First-principles data

Ta (P42/mnm, No. 136), one sulfur atom captured by a single vacancy, energetically favoured Ta site, S bonded to 8 Ta, with vacancy creation, S2 gas as S source by r2SCAN (remark: not checked against measurements) -> solution energy (without zero-point energy) -1.20 eV, solution energy (with zero-point energy) -1.18 eV
V2N (P-31m, No. 162), B_i defect, lowest-energy site, B referenced to B2H6 with H2 as by-product by PBEsol on rescaled r2SCAN geometries (remark: not checked against measurements; the lowest interstitial has a host atom off its site, which may take a high barrier to reach; in the undisturbed crystal it would dissolve less, bind to vacancies more strongly and perhaps move faster) -> solution energy (without zero-point energy) 0.71 eV, solution energy (with zero-point energy from r2SCAN) 0.41 eV
an extra Rh atom in amorphous HfAl2O5, charge +2, Fermi level at mid-gap, mean over cells' lowest sites by HSE06 on r2SCAN geometries (remark: not checked against measurements; a learned potential made the glass; the glass settled further in some cells) -> solution energy (against a free Rh atom) -2.25 eV
interstitial Co in amorphous Zn2SiO4, q = +2, E_F = E_g/2 above the VBM, average of the lowest-energy sites of all cells by r2SCAN+rVV10 on r2SCAN geometries (remark: not checked against measurements; a learned potential made the glass) -> solution energy (against bulk Co) -0.69 eV, solution energy (against a free Co atom) -5.58 eV
RuTi (Pm-3m, No. 221), F bound to the Ru vacancy, F coordinated by 1 Ru and 4 Ti, vacancy formation energy included, F from HF releasing H2, removed Ru referenced to elemental Ru by RPBE on rescaled r2SCAN geometries (remark: not checked against measurements) -> solution energy (without zero-point energy) 3.00 eV, solution energy (with zero-point energy from r2SCAN) 2.95 eV
Zr (P63/mmc), La on Zr's site by optB86b-vdW on r2SCAN geometries (remark: not checked against measurements) -> solution energy (against bulk La) 0.70 eV
Ti3SiC2 (P63/mmc), Y on Si's site by PBEsol on r2SCAN geometries (remark: not checked against measurements) -> solution energy (against bulk Y and bulk Si) 2.18 eV
TiSi2 (Cmcm, No. 63), N bound to the Si vacancy, lowest-energy Si site, N coordinated by 3 Si and 2 Ti, vacancy formation energy included, N referenced to N2 gas and Si to the pure element by r2SCAN (remark: not checked against measurements) -> solution energy (without zero-point energy) 1.23 eV, solution energy (with zero-point energy) 1.26 eV
RhSi (Pnma, No. 62), Ag_i defect by RPBE on r2SCAN geometries (remark: not checked against measurements; it pushes an atom of Rh off its site) -> solution energy (against bulk Ag) 3.80 eV
RhAl (Pm-3m, No. 221), S bound to the Rh vacancy, S neighboring 8 Al and 5 Rh, vacancy creation included, reference states: S2(g) for added S, elemental rhodium for removed Rh by RPBE on rescaled r2SCAN geometries (remark: not checked against measurements) -> solution energy (without zero-point energy) 3.19 eV, solution energy (with zero-point energy from r2SCAN) 3.20 eV
additional Rh atom in organosilicate glass (SiCOH) with a 25% fraction of CH2 bridging groups, charge state 0, averaged over the lowest-energy site in each cell by HSE06 on r2SCAN geometries (remark: not checked against measurements; the glass is a bond-switching model) -> solution energy (against a free Rh atom) -1.49 eV
an extra Tl atom in fluorosilicate glass (SiOF) with 7% F, charge 0, mean over cells' lowest sites by PBEsol on r2SCAN geometries (remark: not checked against measurements; the glass is a bond-switching model) -> solution energy (against bulk Tl) 2.19 eV, solution energy (against a free Tl atom) -0.19 eV
Mo2C (Pbcn, No. 60), Hf_Mo defect by PBEsol on r2SCAN geometries (remark: not checked against measurements) -> solution energy (against bulk Hf and bulk Mo) -0.95 eV
ZrSi2 (Cmcm), Ti on Zr's site, rich limits set by the pure elements or spontaneous vacancies, ignoring other compounds by PBEsol on r2SCAN geometries (remark: not checked against measurements) -> solution energy (Zr-rich, Ti from bulk Ti) 0.53 eV, solution energy (Si-rich, Ti from bulk Ti) -1.75 eV
VC (Fm-3m, No. 225), B_i defect, most favorable B site, 4 C + 4 V coordination, μ_B = μ(α-rhombohedral B) by r2SCAN (remark: not checked against measurements; run without spin, though r2SCAN would give the crystal moments) -> solution energy (without zero-point energy) 1.78 eV
interstitial Ti atom in amorphous hydrogenated silicon nitride, a-SiN:H, containing 20 at.% H, q = +4, E_F = E_g/2 above the VBM, average of the lowest-energy sites of all cells by HSE06 on r2SCAN geometries (remark: not checked against measurements; the glass is a bond-switching model) -> solution energy (against a free Ti atom) 0.31 eV